compound; system; theory; remark; result
amorphous SiO2 with 4.1 OH/nm²; Si(NCO)4 adsorbed, lateral cell area: 1.45 nm²; optB88-vdW//r2SCAN+rVV10; "not checked against measurements; one patch of a glass that a learned potential made; the reference surface relaxed to a lower form; the slab has a lower form"; molecular adsorption energy, E(surface + molecule) − E(surface) − E(molecule) -1.31 eV
amorphous InGaZnO4 with 6.9 OH per nm²; "surface O atom (bonded to Ga and In, and to C of the adsorbate; 2.6 Å below the adsorbate-free surface's top heavy atom) beside intact adsorbed CO, coverage 0.86 per nm²"; r2SCAN on r2SCAN+rVV10 geometries; "one small patch, and a learned potential made the glass; the surface is metastable, as it has a lower form; at best metastable, as a reacted form is lower; a bond of the surface opens"; "ground-state Bader charge of O -1.26 e; Bader charge of O with the core hole (hole charge included) -0.76 e"
amorphous-phase HfO2, θ(F) = 6.7 nm⁻²; ligand transfer F* + Hhfac → hfac* + HF, which hands hfac to a top Hf atom (originally bonded to 5 F and 1 O), lateral cell area of 1.19 nm²; ωB97M-V//r2SCAN+rVV10; "r2SCAN+rVV10 missed its lab check on barriers; a higher saddle may lie on the way; a lower path may exist; one patch of a glass that a learned potential made; the barrier may be largely the molecule's release from another site; the surface is metastable, as it has a lower form"; "ΔE‡ relative to the adsorbed state 1.12 eV; energy of the TS referenced to the separated reactants -0.34 eV; reverse reaction barrier with the products still adsorbed 0.13 eV; Ea,overall (largest rise from any state to a later one, incl. desorption) 1.12 eV"
bare Ru(0001); reaction NH3 → NH2* + H*, 1.01 nm² cell, gas at 10 Pa; transition-state theory on rev-vdW-DF2//r2SCAN+rVV10; "this method missed its lab check on sticking probabilities; assumes that the H is carried off"; "log10 of the net turnover frequency in s⁻¹ at 150 °C, neglecting competing reactions -0.1; log10 of the net turnover frequency in s⁻¹ at 250 °C, neglecting competing reactions 1.6; log10 of the net turnover frequency in s⁻¹ at 350 °C, neglecting competing reactions 1.6; log10 of the net turnover frequency in s⁻¹ at 450 °C, neglecting competing reactions 1.6"
hydroxylated (0001) surface of α-Al2O3 at a bridging OH coverage of 15.3 nm⁻²; "band of the bend of OH bonded to two Al and Hf (the lower in wavenumber of 2 such; 2 modes per cell) at the reacting site before the step O-H* + O-HfCl3* → (O)2HfCl2* + HCl (earlier: HfCl4 binds at O-H and loses Cl as HCl), lateral cell size 1.4 nm²"; r2SCAN+rVV10; such values missed their lab check in r2SCAN+rVV10; "ν̃_harm of the band's lowest-wavenumber component 848 cm^-1; harmonic frequency ω of the band's highest-frequency mode 881 cm^-1; ν̃_harm (E ⊥ surface) 848 cm^-1; ν̃_harm for in-plane polarised light 875 cm^-1"